DFT results

- hydroxylated monoclinic HfO2(001), with 7.6 bridging OH per nm², reaction O-H* + O-GaMe2* → (O)2GaMe* + CH4 (later ligand exchange; following O-H* + GaMe3 → O-GaMe2* + CH4; the grafted Ga is bonded to two O of the surface), 1.06 nm² cell: r²SCAN+rVV10 (remark: may be largely strain) length of the new Ga-O bond in the product 1.95 Å